Simulation summary

MS0 run on BaIr (P63/mmc), neutral Ir vacancy (site 2 of 2), 32-atom cell finished: mean density of states in a window of roughly ±0.4 eV centred on EF = 1.101 states/eV per atom
AM05+U run on Ir4Cu3O12 (Im-3), neutral Ir interstitial, 38-atom cell finished: mean density of states in a window of roughly ±0.4 eV centred on EF = 0.656 states/eV per atom
r²SCAN run on Ti3Ge (No. 223) finished: mean density of states in a window of roughly ±0.4 eV centred on EF = 1.333 states/eV per atom
rev-vdW-DF2 run on La2PdCuGe2 (No. 187) finished: mean density of states in a window of roughly ±0.4 eV centred on EF = 0.639 states/eV per atom
HSE run on Nb2GaC MAX phase, chromium on the niobium site, 1 of 16 replaced finished: mean density of states in a window of roughly ±0.4 eV centred on EF = 0.321 states/eV per atom
HSE run on Sr2Rh3Pt (No. 166), neutral strontium monovacancy, 24-atom supercell finished: mean density of states in a window of roughly ±0.4 eV centred on EF = 0.590 states/eV per atom
r²SCAN run on ZrNb3C4 (No. 166), neutral zirconium monovacancy, 32-atom supercell finished: mean density of states in a window of roughly ±0.4 eV centred on EF = 0.312 states/eV per atom
rMS-RPBEl run on TaW2MoN4 (P-6m2), O substituting for N (next to 3 Mo and 3 W), 1 in 16 finished: mean density of states in a window of roughly ±0.4 eV centred on EF = 0.336 states/eV per atom